Computed values

Formula; Space group; Functional; Remark; Formation energy [eV/atom]
SnSi9; R3m; SCAN; doubtful: it includes the strain energy of another functional's geometry; 0.09